Crystal, Space group, Case, Method, Remark, "Nearest-neighbour Sr–S distance, charge state -4 [Å]", Sr dopant offset from the lattice site at q = -4 [Å]
2H-molybdenum disulfide, P63/mmc, strontium substitutional on molybdenum, DD-RSH-CAM, this charge state isn't settled, 2.65, 0.05